DFT results

With r²SCAN+rVV10, we obtain for rhodium silicide (110)/tin dioxide (100) a shortest film–substrate distance of 1.65 angstrom and an interface dipole barrier of -0.971 eV. With r²SCAN+rVV10, we obtain for copper(100)/orthorhombic strontium zirconate (010) a shortest film–substrate distance of 2.00 angstrom and an interface dipole barrier of 1.49 eV. With r²SCAN+rVV10, we obtain for silver(100)/strontium hafnate (010) a shortest film–substrate distance of 2.36 angstrom and an interface dipole barrier of 0.973 eV. Calculations on iridium oxide (100)/rhombohedral gallium oxide (10-11) with r²SCAN+rVV10 yield a shortest film–substrate distance of 1.84 angstrom and an interface dipole barrier of -0.126 eV. With r²SCAN+rVV10, we obtain for YNi₂(100)/AlGaN₂(010) [wurtzite (10-10)] a shortest film–substrate distance of 2.22 angstrom and an interface dipole barrier of -1.24 eV. Calculations on strontium titanate (100)/copper tantalum sulfide (100) with r²SCAN+rVV10 yield a shortest film–substrate distance of 1.83 angstrom. Calculations on silver subfluoride (10-10)/magnesium bromide (0001), lattice match 2 with r²SCAN+rVV10 yield a shortest film–substrate distance of 2.94 angstrom and an interface dipole barrier of 0.772 eV. With r²SCAN+rVV10, we obtain for tin disulfide (0001)/silica(101) (P4₁2₁2) a shortest film–substrate distance of 2.01 angstrom and an interface dipole barrier of -1.99 eV. With r²SCAN+rVV10, we obtain for lutetium monosulfide (100)/magnesium oxide (100) a shortest film–substrate distance of 2.32 angstrom and an interface dipole barrier of 0.901 eV. Calculations on aluminum(100)/strontium manganite (100) with r²SCAN+rVV10 yield a shortest film–substrate distance of 1.78 angstrom and an interface dipole barrier of -1.66 eV. With r²SCAN+rVV10, we obtain for Ti₈C₅(0001)/MgO₂H₂(0001) a shortest film–substrate distance of 1.82 angstrom and an interface dipole barrier of 4.49 eV. With r²SCAN+rVV10, we obtain for palladium(111)/magnesium antimonate (100), lattice match 2 a shortest film–substrate distance of 2.01 angstrom and an interface dipole barrier of -1.49 eV. With r²SCAN+rVV10, we obtain for MnGa(001)/potassium tantalate (100) a shortest film–substrate distance of 1.95 angstrom. With r²SCAN+rVV10, we obtain for V₂B₃(010)/aluminum nitride (10-10) a shortest film–substrate distance of 2.03 angstrom and an interface dipole barrier of 0.111 eV. Calculations on Zr₃Te(100)/sodium chloride (100), lattice match 2 with r²SCAN+rVV10 yield a shortest film–substrate distance of 2.66 angstrom and an interface dipole barrier of 1.16 eV. Calculations on I4/mcm Cr5B3(101) on P43212 ZnP2(001) with r²SCAN+rVV10 yield a shortest film–substrate distance of 2.13 angstrom and an interface dipole barrier of 0.324 eV.